Computed values

According to DFT-r2SCAN, Tl2Ba2O3 [R-3m] has a ΔE$_f$ of -1.87 eV/atom.
At the DFT-r2SCAN level, KRu2As2 [I4/mmm] shows a net magnetic moment μ of 0.00 μB per atom.
According to r2SCAN+D4, CuHgSCl [P2/m] has a ΔE$_f$ of -0.50 eV/atom.
At the DFT-r2SCAN level, Ti$_4$ZnInC$_2$ [P$\bar{6}$m2, no. 187] shows a calculated band gap E$_g$ of 0.00 eV.
According to DFT-r2SCAN, RbB$_2$F$_7$ [P1, no. 1] has a ΔE$_f$ of -3.15 eV/atom.
According to DFT-r2SCAN, barium indate [Ima2, no. 46] has a ΔE$_f$ of -2.32 eV/atom.
At the r2SCAN, of the electrons alone, at long wavelengths level, CsTl(NO$_3$)$_2$ [P$\bar{6}$m2, no. 187] shows a refractive index (RI) of 1.584 and a Δn of 0.206.
According to r2SCAN+rVV10, Ba$_2$Sb$_3$ [Immm, no. 71] has a ΔE$_f$ of -1.02 eV/atom.